| crystal | space group | system | method | remark | result |
|---|---|---|---|---|---|
| ScZr<sub>3</sub>Rh<sub>12</sub> | P4/mmm, #123 | neutral vacancy on the rhodium sublattice (V<sub>Rh</sub>) (site 3 of 5), 32-atom cell | DFT (PBEsol) | - | DOS near E<sub>F</sub> (about ±0.4 eV) 0.928 states/eV per atom |
| Y<sub>2</sub>GaSnGe | Cm, #8 | - | WC | - | calculated energy gap 0.00 eV |
| PdAuAgIn | I-4m2 | - | r2SCAN+SOC | doubtful: it includes the strain energy of another functional's geometry | ΔH<sub>f</sub> -0.29 eV per atom |
| Fe5Co4Ge | C2/m | - | DFT (PBEsol) | doubtful: two programs disagree under PBEsol | DOS near E<sub>F</sub> (about ±0.2 eV) 0.612 states/eV per atom |
| AsS2 | - | sheet | vdW-DF-C09 | - | calculated largest E<sub>g</sub> near the Fermi energy 1.696 eV; calculated ε(lowest unoccupied) − ε(highest occupied) 1.696 eV |
| NaFeF<sub>3</sub>(100) surface | Pnma, #62 | 8.5 Å film | hybrid DFT (HSE06) | - | specific surface energy 0.46 J m⁻² |
| ordered Li<sub>2</sub>S<sub>0.5</sub>Se<sub>0.5</sub>(101) surface | P4/mmm, #123 | 6.7 Å film | DFT (r2SCAN) | - | specific surface energy 0.36 J m⁻² |
| ordered Mn<sub>2</sub>IrRh<sub>2</sub>PtAl<sub>1.5</sub>Ga<sub>0.5</sub> | Fmm2, #42 | - | hybrid DFT (HSE06) | - | total magnetic moment per atom 1.18 Bohr magnetons per atom |
| SrY<sub>2</sub>Ag<sub>2</sub>Al<sub>7</sub> | C2/m, #12 | neutral yttrium-on-silver antisite (Y<sub>Ag</sub>), 36-atom cell, from the pure elements | DFT (r2SCAN) | - | formation energy 1.33 eV |
| Sc<sub>3</sub>Pd<sub>2</sub>Al<sub>3</sub>Ga | P-6, #174 | - | DFT (PBEsol) | - | volume 17.4 A^3/atom |
| Ti<sub>4</sub>RhCo | P4/mmm, #123 | neutral rhodium-on-cobalt antisite (Rh<sub>Co</sub>), 24-atom cell, from the pure elements | DFT-LDA | doubtful: it includes the strain energy of another functional's geometry | formation energy -0.94 eV |
| La2RuFeSi4 | Amm2 | - | MACE-MPA-0 (machine-learned potential) | - | volume 18.8 A^3/atom |
| BaPd<sub>4</sub>BiP<sub>2</sub> | P4/mmm, #123 | antimony-for-bismuth substitution (Sb<sub>Bi</sub>), 1 in 4 | hybrid DFT (HSE06) | - | DOS near E<sub>F</sub> (about ±0.4 eV) 0.459 states/eV per atom |
| Ba2Ir3AgSn4 | C222 | Pb substituting for Sn (site 1 of 3), 1 in 12 | DFT (r2SCAN) | - | ΔE<sub>sub</sub> 0.68 eV |
| La3Pt2 | R-3 | neutral Pt-on-La antisite (14-fold site), 30-atom cell, La-rich | optB88-vdW | doubtful: it includes the strain energy of another functional's geometry | formation energy 1.43 eV |
| Ir<sub>2</sub>NiCu<sub>2</sub>Al<sub>3</sub> | Cmm2, #35 | - | MS-B86bl | - | DOS near E<sub>F</sub> (about ±0.4 eV) 0.507 states/eV per atom |
| RbKBrI | P4/mmm | Se substituting for I, 1 in 8 | DFT (PBEsol) | - | net spin magnetisation per cell 0.998 Bohr magnetons; largest single-site spin moment (m<sub>max</sub>) 0.490 Bohr magnetons |
| Fe<sub>2</sub>AlSi(110) surface | P4/mmm, #123 | 3.9 Å film | DFT (PBEsol) | - | vacuum work function 4.73 eV |
| MgLa<sub>3</sub>Al(001) surface | Cmcm, #63 | 8.2 Å film | BLYP | - | DOS near E<sub>F</sub> (about ±0.2 eV) 1.164 states/eV per atom |
| Ti<sub>2</sub>NbRu<sub>3</sub> | P4/mmm, #123 | palladium-for-ruthenium substitution (Pd<sub>Ru</sub>) (site 3 of 4), 16.7% Pd | DFT (r2SCAN) | - | lattice parameter a 3.065 Å; cell parameter along the c axis 19.24 Å; average distance from the dopant site to its 8 nearest neighbors 2.747 Å; atomic volume change ΔΩ/Ω<sub>0</sub> 1.462 % |
| La<sub>5</sub>Si<sub>3</sub>O | P6<sub>3</sub>/mcm, #193 | sulfur-for-oxygen substitution (S<sub>O</sub>), 1 in 4 | hybrid DFT (HSE06) | - | DOS near E<sub>F</sub> (about ±0.4 eV) 0.436 states/eV per atom |
| ordered Cd<sub>0.5</sub>Hg<sub>0.125</sub>Zn<sub>0.375</sub>Se | P3m1, #156 | sulfur-for-selenium substitution (S<sub>Se</sub>) (site 4 of 8), 1 in 24 | DFT (PBEsol) | - | ΔE<sub>sub</sub> -0.24 eV |
| Pd<sub>2</sub>InS<sub>3</sub> | P-3m1, #164 | phosphorus-for-sulfur substitution (P<sub>S</sub>), 1 in 18 | r2SCAN+SOC | - | DOS near E<sub>F</sub> (about ±0.4 eV) 0.364 states/eV per atom |
| YCo<sub>4</sub>Ga<sub>8</sub> | I4/mmm, #139 | - | hybrid DFT (HSE06) | - | DOS near E<sub>F</sub> (about ±0.4 eV) 0.394 states/eV per atom |